1. BiScV2O8 (P-3m1, trigonal), conduction-band electrons: HSE06 + spin-orbit coupling highest power factor over relaxation time (300 K) 8.3 ×10¹⁰ W/(m K² s), highest power factor over relaxation time (600 K) 15 ×10¹⁰ W/(m K² s), highest power factor over relaxation time (900 K) 18 ×10¹⁰ W/(m K² s)
2. AgAlSnSe4 (I-4), holes: r2SCAN + spin-orbit coupling highest power factor over relaxation time (300 K) 25 ×10¹⁰ W/(m K² s), highest power factor over relaxation time (600 K) 37 ×10¹⁰ W/(m K² s), highest power factor over relaxation time (900 K) 41 ×10¹⁰ W/(m K² s)